Simulation summary

compound; symmetry; system; method; E_form [eV atom⁻¹]
Co-Pd-Pt-Ni compound Co₄PdPtNi₆; P3m1; 1 + 1 superlattice; PET-OMat-S (machine-learned potential); 0.06